Calculated properties

compound & symmetry & system & theory & remark & result & experiment \\
\hline
L10 GaTi & - & - & r2SCAN+rVV10 & - & energy of formation -0.55 eV/atom & - \\
chalcopyrite LiInTe2 & I-42d & - & r2SCAN, of the electrons alone, at long wavelengths & - & birefringence 0.079; refractive index 2.539 & - \\
Ti2Cu2In & P4/mbm & wavelength: 300, thickness: 10 & r2SCAN, for the best-conducting or the mean polarisation & above a zero of ε1 at 0.46 eV that is too damped to count & energy of the lowest plasmon for the best-conducting or the mean polarisation 14.45 eV & - \\
Ba2PdTe4 & Immm & wavelength: 633, thickness: 10 & PBEsol, for the best-conducting or the mean polarisation & - & energy of the lowest plasmon for the best-conducting or the mean polarisation 1.44 eV; photon energy at which transitions between bands give an ε2 of 1 for the best-conducting or the mean polarisation 1.28 eV & - \\
VBaO₃F & Pnma, no. 62 & - & DFT-HSE06 & - & calculated least direct gap 4.48 eV & - \\
AlScCO & R-3m, no. 166 & temperature: 300 & Boltzmann equation in PET-MAD, on a structure that the potential relaxed and DFT didn't & - & mean lattice thermal conductivity at 300 K by the Boltzmann equation in a learned potential 26.91 W/(m K); lattice thermal conductivity in its best direction at 300 K by the Boltzmann equation in a learned potential 32.71 W/(m K); lattice thermal conductivity in its worst direction at 300 K by the Boltzmann equation in a learned potential 15.3 W/(m K); ratio of the best direction's lattice thermal conductivity to the worst's at 300 K by the Boltzmann equation in a learned potential 2.14; mean lattice thermal conductivity with one isotope of each element at 300 K by the Boltzmann equation in a learned potential 26.95 W/(m K); mean width of the phonons, as a share of their frequency, at 300 K by the Boltzmann equation in a learned potential 0.8 % & - \\
WO₃ (tungsten trioxide) & Cc, no. 9 & - & r2SCAN, of the electrons alone, at long wavelengths & - & refractive index 2.096; birefringence 0.008 & WO3 (P21/c): refractive index = 2.5 (single crystal, 298 K, mean of principal indices, modified Chaulnes method), size of the birefringence = 0.42 (single crystal, 298 K, maximum birefringence, modified Chaulnes method) \\
CaNa₅Rb₂H₄ & P4/mmm, no. 123 & - & DFT-r2SCAN & - & volume 28.6 Å³/atom & - \\
In₄CaP₄ & P-3m1, no. 164 & - & DFT-r2SCAN & - & electronic permittivity by r2SCAN 10.53 & - \\
CdNa₂F₄ & I-42d, no. 122 & - & DFT-r2SCAN & - & energy of formation -2.73 eV/atom & - \\
chalcopyrite BeSiAs₂ & - & - & DFT-r2SCAN & - & density 4.10 g/cm³; energy above competing phases -118 meV/atom; cohesive energy 3.85 eV/atom & - \\
CaTiGeO5 & P21/c & - & DFT-r2SCAN & - & energy of formation -2.86 eV/atom & - \\